{"compound": "InSc4GeC2", "space_group": "P-6m2", "method": "GGA-PBEsol", "E_f [eV atom⁻¹]": -0.65}